Simulation summary

Compound & Theory & Remark & Valence band offset ΔEv (positive if lower in the substrate) [eV] & Conduction band offset ΔEc (positive if lower in the substrate) [eV] \\
\hline
Imma Zn2SnO4(010) [spinel (110)] deposited on F-43m InAs(110) & r2SCAN+rVV10 with HSE06 band edges & - & -2.00 & 0.522 \\
Fm-3m MgS(100) on Fd-3m Bi2Sn2O7(110) & r2SCAN+rVV10 with HSE06 band edges & - & 1.25 & 1.58 \\
Fm-3m NaCl(100) deposited on Pbam Bi2Al4O9(001) & r2SCAN+rVV10 with HSE06 band edges & - & -1.43 & 1.40 \\
Pn-3m Cu2O(110) deposited on F-43m NbRuSb(110) & r2SCAN+rVV10 with HSE06 band edges & - & -1.02 & -0.0620 \\
P21/c SrBiO3(010) deposited on F-43m AlAs(100) & r2SCAN+rVV10 with HSE06 band edges & - & -0.401 & -1.29 \\
Fd-3m Ge(100) deposited on Pna21 MgSiN2(100) & r2SCAN+rVV10 with HSE06 band edges & - & 2.42 & -2.50 \\
I4/mmm XeF2(101) on P63/mmc MoTe2(0001) & r2SCAN+rVV10 with HSE06 band edges & - & -3.08 & -0.406 \\
F-43m SiGe(110) deposited on R-3m KNdTe2(10-14) & r2SCAN+rVV10 with HSE06 band edges & 4f levels left out & 0.422 & -0.159 \\